Simulation summary

1. AlClI₂* → AlI₂* + Cl* on Al/Co-terminated CoAl(110): RPBE//rev-vdW-DF2 (remark: an adsorbate has partly split) activation barrier from the adsorbed reactant 1.10 eV
2. orthorhombic Ta₃N₅, W in an interstitial position: r2SCAN with HSE06 band edges (remark: a lower state may be missing; spin-orbit coupling matters here, and is left out; less sure for a partly filled d or f shell; a charge may not be stable) transition level above valence band (+4/+3) 1.49 eV, transition level below conduction band (+4/+3) 0.78 eV, transition level above valence band (+3/+2) 1.49 eV, transition level below conduction band (+3/+2) 0.78 eV
3. an isolated pair of neutral Si and As atoms, lowest electronic state found, classical scattering by the repulsive part of the potential, As striking Si at rest, by laboratory energy: scalar-relativistic r2SCAN (remark: not checked against measurements) nuclear stopping cross section (at 367 eV) 479 eV Å², nuclear stopping cross section (at 1100 eV) 826 eV Å², nuclear stopping cross section (at 3668 eV) 1400 eV Å², nuclear stopping cross section (at 11003 eV) 1950 eV Å²
4. gas-phase reaction CH3CH(CH3)NCH2 → CH3CHCH3 + CH2N: a collision-limit estimate on PBE0-D3(BJ) with Lindemann falloff (remark: not checked against measurements) log10 of an upper bound on the rate constant in s⁻¹ (300 °C, in 100 Pa of N2) -6.7
5. Si, F in an interstitial position complexed with a vacancy, charge -1, spin 1, about C3v symmetry, nucleus: Si with 4 Si at 2.35 to 2.36 Å, 3.89 Å from the atom with the most spin, mean of 3 alike: r2SCAN on HSE06 geometries (remark: the isotropic part lacks core polarization) isotropic ²⁹Si hyperfine coupling a -12.7 MHz, axial ²⁹Si hyperfine coupling b (A∥ = a + 2b) -1.56 MHz
6. fluorinated ZnO(101̄0) in the wurtzite structure, 11.9×10¹⁴ F/cm², reaction ZnCl2* → Zn vacancy + ZnCl2(g) at a top Zn atom (originally bonded to 4 F and 1 O), in-plane supercell area: 1.34 nm2: ωB97M-V//r2SCAN+rVV10 (remark: not checked against measurements; a state may be metastable; the surface is metastable, as it has a lower form) desorption energy of the etch product 2.34 eV
7. GaN, As incorporated on the Ga sublattice, charge +1, spin 1/2, about C3v symmetry, nucleus: Ga with 4 N at 1.95 Å, 3.03 Å from the atom with the most spin: r2SCAN on HSE06 geometries (remark: this charge is never the stable one) quadrupole coupling eQVzz/h of ⁶⁹Ga 2.38 MHz, net spin on the atom (in its Voronoi cell) 0.002 electrons
8. CaSi2 [R-3m], off-center O on Si's site, the 6c Si site whose nearest neighbor is Si at 2.43 Å: r²SCAN (remark: not checked against measurements) formation energy relative to that of O's most stable site (extreme Ca-rich limit, where a native defect costs no energy) 2.06 eV, formation energy relative to that of O's most stable site (extreme Si-rich limit, where a native defect costs no energy) 3.47 eV, formation energy relative to that of O's most stable site (chemical potentials midway between their two extremes) 2.77 eV
9. free pair of neutral hydrogen and molybdenum atoms, zero of energy at infinitely separated atoms, lowest electronic state obtained: scalar-relativistic Hartree-Fock (remark: not checked against measurements) interaction energy (1.2 Å apart) 2.547 eV, interaction energy (1.3 Å apart) 0.954 eV, interaction energy (1.4 Å apart) -0.074 eV
10. Ni₃B [Pnma], crystal structure from r2SCAN, cell edges c, a, b in order of increasing length: HSE06 + Boltzmann transport with a constant mean free path (remark: the same calculation in r2SCAN missed its lab check; a component's sign depends on the scattering that is assumed) ordinary weak-field Hall coefficient at 295 K (negative if electron-like) (field along a) 0.136 ×10⁻¹⁰ m³/C, ordinary weak-field Hall coefficient at 295 K (negative if electron-like) (field along b) -0.539 ×10⁻¹⁰ m³/C, ordinary weak-field Hall coefficient at 295 K (negative if electron-like) (field along c) -2.24 ×10⁻¹⁰ m³/C, ordinary weak-field Hall coefficient at 295 K (negative if electron-like) (averaged over directions) -0.880 ×10⁻¹⁰ m³/C
11. clean (110) surface of InP, reaction HfCl4 → HfCl3* + Cl* (dissociative adsorption), 1.47 nm² simulation cell: RPBE//r2SCAN+rVV10 (remark: not checked against measurements) adsorption energy before reaction (negative if bound) -0.06 eV, reaction energy (from the separated reactants to the product) 0.30 eV
12. RuCp2 adsorbed on Ru(0001) precovered with 5.0 O per nm², periodic surface cell of 1.59 square nanometres: rev-vdW-DF2 shortest bond from adsorbate C to surface Ru 2.52 Å, longest Ru-C bond length within the adsorbate 2.20 Å, longest C-C bond length within the adsorbate 1.47 Å
13. ZnEt2 adsorbed on Si0.5Ge0.5(100)-(2×1), with one H on each dimer atom, molecularly adsorbed at 0.82 per nm²: RPBE-D3//r2SCAN+rVV10 (remark: not checked against measurements; one random arrangement of the alloy; at best metastable, as a reacted form is lower in r2SCAN+rVV10) adsorption energy (negative if bound) -0.55 eV
14. InGaZnO₄ in the amorphous state, O atom (bonded to 3 In and 1 Zn; 2.94 Å from the defect) at an O vacancy (charge 0; the missing O was bonded to 1 In, 1 Ga and 2 Zn; nearest metals In at 1.7 Å, Ga at 1.7 Å, Zn at 2.4 Å, Zn at 2.8 Å and In at 3.6 Å): r²SCAN (remark: not checked against measurements; a learned potential made the glass; with the core hole its sign may differ) initial-state O 1s binding-energy shift (relative to its element's mean in the defect-free film) -0.42 eV, initial-state O 1s binding-energy shift (relative to the same atom without the defect) -0.02 eV
15. gas-phase dissociative ionization e⁻ + Ga(NMe2)2 → Ga(NMe2)⁺ + NMe2 + 2 e⁻: PBE0-D3(BJ)//ωB97X-D3(BJ) (remark: not checked against measurements) thermochemical threshold energy at 0 K 8.29 eV
16. gaseous octamethylcyclotetrasiloxane (OMCTS), C atom (bonded to 3 H and Si; one of 8 alike), single molecule in vacuum: RPBE ΔSCF on r2SCAN+rVV10 geometries core-level C 1s binding energy (from the vacuum level, calibrated to one measured line) 289.73 eV, core-level C 1s binding-energy shift (relative to C bonded to 4 H in gaseous CH4) -1.11 eV